Calculated properties

Cu2FeSiSe4 (Pmn21) | DFT (r2SCAN) | magnetization M 0.00 μB per atom
Re₂Si₂Th (Imma, no. 74) | DFT (r2SCAN) | V/N 17.9 Å³ per atom
In$_5$Bi$_2$Te (Cm) | DFT (r2SCAN) | lowest principal value of ρ$_e$-ph at room temperature from the r2SCAN functional 45.17 μΩ-cm
PaRu$_2$Ga (P4/mmm) | DFT (r2SCAN) | V/N 16.6 Å³ per atom
Cs$_2$SnSe$_3$ (C2/m) | Boltzmann equation in r2SCAN+rVV10 | fractional contribution of intermode tunnelling to κ$_{ph}$ at room temperature from the phonon Boltzmann equation in r2SCAN 30.40 % | κ$_L$,max/κ$_L$,min at room temperature (r2SCAN, BTE) 2.13 | smallest principal value of the lattice thermal conductivity tensor at room temperature from the Boltzmann transport equation with r²SCAN 0.22 W/mK | ⟨Γ/ω⟩ (phonon BTE, r2SCAN, 300 K) 6.74 % | BTE-calculated mean phonon thermal conductivity κ$_{ph}$ at room temperature using the r²SCAN functional 0.36 W/mK
TlICl$_4$ (I4/mcm) | DFT (r2SCAN) | V/N 33.1 Å³ per atom
Mo3S3Br (R-3) | r2SCAN+rVV10 | plasma frequency along the a axis 1.68 eV | plasma frequency along the b axis 1.68 eV | plasma frequency ω$_p$ along c 1.46 eV | highest Drude plasma frequency along any direction 1.68 eV
CsPbLaF$_6$ (Imm2), element: F | r2SCAN-L | slope of σ(¹⁹F) vs ΔV/V 1.43 ppm per % | max. ¹⁹F chemical shielding span (σ$_{33}$ − σ$_{11}$) 171 ppm
InAlSb$_2$ (P$\bar{4}$m2) | an independent-particle absorption spectrum (r2SCAN+rVV10, shifted to HSE06's gap) | theoretical absorption onset relative to the band gap 0.10 eV | double refraction for 589 nm light 0.048 | index of refraction at 589 nm 4.37
Cs2Pd3S4 (Fmmm) | Boltzmann equation in r2SCAN | fractional contribution of intermode tunnelling to κ$_{ph}$ at room temperature from the phonon Boltzmann equation in r2SCAN 2.50 % | r2SCAN anisotropy ratio (max/min) of the lattice thermal conductivity κ$_L$ at room temperature 9.56 | smallest principal value of the lattice thermal conductivity tensor at room temperature calculated with the r²SCAN functional 0.41 W/mK | mode-averaged phonon linewidth normalized by frequency at room temperature with the r2SCAN meta-GGA 1.4 % | BTE-calculated mean phonon thermal conductivity κ$_{ph}$ at room temperature using the r²SCAN functional 2.69 W/mK
Fe$_8$Co (R$\bar{3}$) | DFT (r2SCAN) | crystallographic density D$_x$ 8.02 g cm⁻³ | formation energy ΔE$_{cp}$ relative to the most competing phases 5 meV atom⁻¹ | atomization energy per atom 4.73 eV/atom | total density of states (TDOS) at E$_F$ 0.66 per eV per atom
Ba$_2$Ni$_3$N$_2$ (Aea2) | r2SCAN+DMFT at 600 K with no U on the anions | conductivity spectral weight from 0 to 0.5 eV in DMFT, normalised to its band-theory value 86 % | DMFT-calculated visible light transmission (VLT) through a 10 nm metal layer 57 % | DMFT solar absorptance of a flat surface 65.4 % | absorption coefficient at a wavelength of 5000 nm from dynamical mean-field theory 20.5 per μm | DMFT reflectance at 5000 nm 74 % | band gap in the paramagnetic state (DMFT optics) 0.0 eV
MnCo2In2 (Immm) | DFT (r2SCAN) | max. atomic moment 3.62 μB | saturation magnetization 0.00 T | abs(P(E$_F$)) 0.00 % | energy gain of the FM state over the most stable alternative spin configuration -25 meV per magnetic atom
Sn$_2$O$_3$ (R$\bar{3}$) | PBEsol, with HSE06's band energies | weighted hole mobility μ(m*$_{DOS}$/m$_e$)^(3/2) 42 cm² V⁻¹ s⁻¹ | basal-plane hole mobility (tetragonal, trigonal or hexagonal crystal) 57 cm² V⁻¹ s⁻¹
Y9U5O28 (P-1) | hybrid DFT (HSE06) | theoretical E$_g$^dir 2.42 eV | crystallographic density D$_x$ 7.78 g cm⁻³ | formation energy ΔE$_{cp}$ relative to the most competing phases -1 meV atom⁻¹
BaMo2O3(PO4)(P2O7) (Cc) | r2SCAN+U | theoretical E$_g$^dir 1.58 eV
CaMo$_5$O$_8$ (P2$_1$/c) | G₀W₀@r2SCAN, before the exciton | theoretical G0W0 band gap without excitonic effects 0.61 eV
Fe$_2$NiB (Pnma) | r2SCAN+DMFT at 600 K with a fixed double counting, paramagnetic, with an assumed rate for phonons | dc resistivity ρ at T = 600 K (DMFT) 115 μΩ-cm
alpha-GeSe (Pnma) | r2SCAN+rVV10 | lattice thermal conductivity along the most conductive direction at room temperature (BTE, r2SCAN) 9.00 W/mK
MgMoN2 (P63/mmc) | DFT (r2SCAN) | principal component of the electric field gradient at the nitrogen nucleus -1.87 10²¹ V/m² | field-gradient asymmetry (V$_{xx}$ − V$_{yy}$)/V$_{zz}$ at the N nucleus 0.00 | quadrupole coupling constant (QCC) of ¹⁴N 0.924 MHz
AgCuHgSiS4 (Pc), temperature: 300 | hybrid DFT (HSE06) | highest principal lattice thermal conductivity at room temperature from the Peierls–Boltzmann equation with the HSE06 hybrid functional 1.08 W/mK | average isotopically pure lattice thermal conductivity at room temperature (BTE, HSE06) 0.93 W/mK | fractional four-phonon scattering rate Γ$_4$/Γ$_{tot}$ of heat-carrying phonons at room temperature from the HSE06 Boltzmann transport equation (BTE) 25.5 % | HSE06 BTE mean free path Λ$_{50}$ at 50% thermal conductivity accumulation at room temperature 66.3 nm | lattice thermal conductivity κ$_a$ at room temperature (Boltzmann transport, HSE06 hybrid functional) 1.08 W/mK | lattice thermal conductivity κ$_b$ at room temperature from HSE06 BTE calculations 0.81 W/mK
Mg$_6$FeO$_8$ (Fm$\bar{3}$m) | DFT (r2SCAN) | crystallographic density D$_x$ 3.72 g cm⁻³ | formation energy ΔE$_{cp}$ relative to the most competing phases 20 meV atom⁻¹ | atomization energy per atom 5.17 eV/atom
Sr$_3$Tm$_2$Ge$_3$O$_{12}$ (Ia$\bar{3}$d) | DFT (r2SCAN) | bulk modulus B$_0$ 119 GPa
wurtzite BeO | DFT (r2SCAN) | lattice thermal conductivity κ$_a$ at room temperature from r2SCAN BTE calculations 380.94 W/mK | b-axis κ$_l$ at room temperature obtained by solving the BTE with the r²SCAN functional 380.94 W/mK | κ$_{ph}$ ∥ c (300 K, BTE, r2SCAN) 377.05 W/mK | phonon MFP at 50% of cumulative κ$_L$ at room temperature from the Boltzmann transport equation with r2SCAN 103.2 nm | directionally averaged lattice thermal conductivity κ$_l$ at room temperature for a monoisotopic composition (Peierls–Boltzmann equation, r2SCAN) 386.85 W/mK | four-phonon scattering fraction for heat-carrying modes at room temperature from the Boltzmann transport equation with r2SCAN 5.0 % [lab value: thermal conductivity = 370 W/(m K) (bromellite, in the basal plane), thermal conductivity = 2.72 W/(cm K) (alpha, 300 K)]